Computed values

With r2SCAN+rVV10, we obtain for Rb3Pb2I2Br5 [#139] an electron effective mass of 0.33 mₑ.
Calculations on KAgScCl6 [#5] with r2SCAN+rVV10 yield an electron effective mass of 15.00 mₑ.
With r2SCAN+rVV10, we obtain for Cs3Ca2At2Br5 [#139] an electron effective mass of 0.33 mₑ.
With DFT-r2SCAN, we obtain for SrCaPb [#62] an electron effective mass of 0.26 mₑ.